At the PBEsol+SOC level, MgFeF6 [R-3, No. 148] shows a DOS within ~0.2 eV of E_F of 0.620 states/eV per atom, a largest atomic spin magnetic moment of 3.245 Bohr magnetons and a maximum absolute local orbital moment of 0.004 Bohr magnetons.